Computed values

[PBEsol+D3(BJ)] beta-acetonitrile (C2H3N), under an applied pressure of 2 GPa: mean electron effective mass = 0.94 electron masses
[PBEsol] BaSnZrTiO6 in P4mm (remark: doubtful): mean electron effective mass = 0.80 electron masses
[PBEsol] In3Al3P4As2 in P3m1, ε_biax = +3% in the (0001) plane, all other strains zero: mean electron effective mass = 0.07 electron masses
[r²SCAN+D3(BJ)] C4H9N7 in P21/m, under an applied pressure of 8 GPa: mean electron effective mass = 2.27 electron masses
[LDA] Rb2Pt3S4 in Fmmm, -1% biaxial strain in the (001) plane: mean electron effective mass = 0.78 electron masses
[PBEsol] K3Mg2F7 in I4/mmm: mean electron effective mass = 0.56 electron masses
[MN15-L] lead mercury selenide (PbHgSe2) in Pmc21: mean electron effective mass = 0.43 electron masses
[LDA] zinc blende GaN, +1.6% strain along the [110] axis, no transverse cell relaxation: mean electron effective mass = 0.15 electron masses [measured: unstrained GaN (zincblende, F-43m): electron mass 0.15 m_e]
[r²SCAN+D3(BJ)] C20H12As4S4 in C2/c (remark: doubtful): mean electron effective mass = 2.11 electron masses
[HSE06+D3] CBr3F3Ge in C2/m, under an applied pressure of 3 GPa: mean electron effective mass = 1.32 electron masses
[r2SCAN] lutetium silver sulfide (LuAgS2) in I41md: mean electron effective mass = 0.28 electron masses
[rVV10] nickel tantalum chloride (NiTa2Cl12) in P-1, uniaxial strain ε = -2.4% along [100] (remark: doubtful): mean electron effective mass = 4.05 electron masses
[rVV10] C4H5N3O5 in P-1 (remark: doubtful): mean electron effective mass = 5.38 electron masses
[HSE06] Al4SnSiSe2 in I-4: mean electron effective mass = 0.35 electron masses
[mBJ] Y2Ge2O7 in C2/c: mean electron effective mass = 0.60 electron masses
[HSE06+D3] C4H16B5NO11 in P1, (001)-plane biaxial strain: -0.75%: mean electron effective mass = 0.72 electron masses